## P at the Σ5 (310)[001] symmetric tilt grain boundary in bcc Mo, interstitial solute, 6.37×10¹⁴ atoms/cm²
r²SCAN results
remark: the solute changed the boundary's structure
minimum P-Mo internuclear distance: 2.41 Å
Bader-analysis charge state of the phosphorus solute (negative = electrons gained): -1.16 e
grain boundary expansion relative to the clean boundary, measured along the boundary normal: 0.51 Å